Simulation summary

| compound | symmetry | system | method | remark | O 1s core-level shift relative to the same site in the perfect crystal [eV] | O 1s core-level shift with respect to the site-averaged pristine bulk value [eV] | O 1s initial-state CLS vs. the equivalent site in defect-free bulk [eV] | screening contribution to the O 1s binding-energy shift with respect to the corresponding site in the pristine crystal [eV] |
|---|---|---|---|---|---|---|---|---|
| indium gallium zinc oxide InGaZnO4 | P2/m, monoclinic | Hf on the Ga site, Ga and Zn ordered in rows, charge +1, atom: O with 1 Ga at 1.90 Å, 1 Hf at 1.99 Å and 2 Zn at 2.01 to 2.44 Å, 2.0 Å from the defect | r2SCAN ΔSCF | such values missed their lab check | 0.53 | 0.80 | 0.53 | 0.00 |